DFT results

HSE06 gives Ca_Al-S_N in 2H-AlN (charge +1, spin 1/2, about Cs symmetry, nucleus: Al with 4 N at 1.86 to 1.90 Å, 1.9 Å from the atom with the most spin, mean of 2 alike) (remark: the isotropic part lacks core polarization) a principal ²⁷Al hyperfine value (smallest in size) of -26.4 MHz, a principal ²⁷Al hyperfine value (middle in size) of -28.4 MHz and a principal ²⁷Al hyperfine value (largest in size) of -29.2 MHz.

HSE06 gives N on O's site next to Zr on Al's site in α-Al2O3 in R-3c (charge +1, spin 1/2, about C1 symmetry, nucleus: Al with 5 O at 1.86 to 2.00 Å and 1 N at 1.91 Å, 1.91 Å from the atom with the most spin) (remark: the isotropic part lacks core polarization) a principal ²⁷Al hyperfine value (smallest in size) of -18.0 MHz, a principal ²⁷Al hyperfine value (middle in size) of -21.6 MHz and a principal ²⁷Al hyperfine value (largest in size) of -21.8 MHz.